Simulation summary

Formula	Symmetry	System	Functional	Remark	Result
DyAlO3 perovskite	-	(010) surface, against: CdTe	r2SCAN+rVV10	about 0.4 eV less on a face of like energy; 4f levels left out	semilocal ionisation energy 7.20 eV; semilocal electron affinity 0.84 eV
C1 N2 Ta1 Ti2	#129	-	r2SCAN	-	density 8.68 g/cm³; energy above competing phases 37 meV/atom; cohesive energy 7.24 eV/atom; states at Fermi level 0.35 per eV per atom
Lu7HfW11SbO48	P1	-	r2SCAN	-	net moment 0.00 μB/atom
CoRuP2	P63/mmc	(10-13) surface, no spin	r2SCAN	-	work function 4.99 eV
NbMo3Co4Si4	C2	no spin	r2SCAN	-	density 8.25 g/cm³; cohesive energy 5.53 eV/atom; states at Fermi level 0.774 per eV per atom
YZr36Ni11N12	Pmm2	-	r2SCAN	-	energy of formation -0.99 eV/atom
Al6 N24 Nd23 Zr5	#164	neutral missing Al atom (v_Al), Al-rich conditions	r2SCAN	-	defect formation energy 0.63 eV
NaLaMgTeO6	P21	-	PBEsol	-	density 5.61 g/cm³; energy above competing phases -13 meV/atom
Al1 La2 Na2 Nb2 O10	#139	-	r2SCAN	-	net moment 0.00 μB/atom
Al1 Cu6 Pd12	#148	-	r2SCAN	-	shear modulus 50 GPa; Young's modulus 136 GPa
Ta2Se5	P21/m	-	r2SCAN+rVV10	-	mean surface energy of the equilibrium shape 0.36 J/m²; share of the equilibrium shape on its main form of face 46 %; flatness of the equilibrium shape 2.16; elongation of the equilibrium shape 1.38; sphericity of the equilibrium shape 0.77; formation energy of a 5 nm particle -0.718 eV per atom
Li2GdScNb20O32	P1	carriers: electrons	HSE06	without spin-orbit coupling	electron mass in HSE06, in the lightest direction 3.27 mₑ; electron mass in HSE06, in the heaviest direction 11.71 mₑ; assured density-of-states mass of the electrons in HSE06 4.78 mₑ; complexity factor of the electrons in HSE06 1.1; assured complexity factor of the electrons in HSE06 1.1; least vertical distance from the electrons' band to the next, near its edge, in HSE06 0.07 eV